{"formula": "fcc Ni", "case": "substitutional Li impurity", "xc": "RPBE", "local magnetic moment on the solute atom [Bohr magnetons]": 0.0, "ΔM_tot (defective minus pristine cell) [Bohr magnetons]": -1.2}
{"formula": "hexagonal close-packed Ru", "case": "Co–vacancy pair, in the lowest-lying minimum on its diffusion path", "xc": "RPBE", "local magnetic moment on the solute atom [Bohr magnetons]": 0.8, "ΔM_tot (defective minus pristine cell) [Bohr magnetons]": 0.8}
{"formula": "alpha-Ti", "case": "substitutional Cr impurity", "xc": "PBEsol", "local magnetic moment on the solute atom [Bohr magnetons]": 2.2, "ΔM_tot (defective minus pristine cell) [Bohr magnetons]": 2.7}
{"formula": "bcc Fe", "case": "substitutional Cu impurity", "xc": "RPBE", "local magnetic moment on the solute atom [Bohr magnetons]": 0.2, "ΔM_tot (defective minus pristine cell) [Bohr magnetons]": -0.5}
{"formula": "hcp Co", "case": "substitutional Ag impurity", "xc": "RPBE", "local magnetic moment on the solute atom [Bohr magnetons]": 0.1, "ΔM_tot (defective minus pristine cell) [Bohr magnetons]": -1.8}
{"formula": "bcc Nb", "case": "substitutional Mn impurity", "xc": "PBEsol", "local magnetic moment on the solute atom [Bohr magnetons]": 0.0, "ΔM_tot (defective minus pristine cell) [Bohr magnetons]": 0.0}
{"formula": "fcc Ir", "sg": "Fm-3m, cubic", "case": "substitutional Co impurity", "xc": "r²SCAN", "local magnetic moment on the solute atom [Bohr magnetons]": 2.0, "ΔM_tot (defective minus pristine cell) [Bohr magnetons]": 2.8}
{"formula": "face-centered cubic Al", "case": "Mn–vacancy pair, in the lowest-lying minimum on its diffusion path", "xc": "PBEsol", "local magnetic moment on the solute atom [Bohr magnetons]": 2.0, "ΔM_tot (defective minus pristine cell) [Bohr magnetons]": 2.0}
{"formula": "θ-TaN", "sg": "P-6m2", "case": "Ge on Ta's site next to a vacancy of Ta, in the lowest form on its migration path", "xc": "PBEsol", "remark": "not checked against measurements", "local magnetic moment on the solute atom [Bohr magnetons]": 0.0, "ΔM_tot (defective minus pristine cell) [Bohr magnetons]": 0.0}
{"formula": "Cu", "sg": "Fm-3m", "case": "Mn on Cu's site next to a vacancy of Cu, in the lowest form on its migration path", "xc": "r²SCAN", "local magnetic moment on the solute atom [Bohr magnetons]": 4.0, "ΔM_tot (defective minus pristine cell) [Bohr magnetons]": 4.5}
{"formula": "fcc Au", "case": "substitutional Cr impurity", "xc": "r²SCAN", "local magnetic moment on the solute atom [Bohr magnetons]": 3.8, "ΔM_tot (defective minus pristine cell) [Bohr magnetons]": 4.3}
{"formula": "Mo", "sg": "Im-3m", "case": "Mn on Mo's site", "xc": "PBEsol", "local magnetic moment on the solute atom [Bohr magnetons]": 2.2, "ΔM_tot (defective minus pristine cell) [Bohr magnetons]": 2.3}
{"formula": "Pt", "sg": "Fm-3m", "case": "Co on Pt's site", "xc": "RPBE", "local magnetic moment on the solute atom [Bohr magnetons]": 2.2, "ΔM_tot (defective minus pristine cell) [Bohr magnetons]": 7.1}
{"formula": "face-centered cubic Rh", "case": "Mn–vacancy pair, in the lowest-lying minimum on its diffusion path", "xc": "RPBE", "local magnetic moment on the solute atom [Bohr magnetons]": 3.3, "ΔM_tot (defective minus pristine cell) [Bohr magnetons]": 2.2}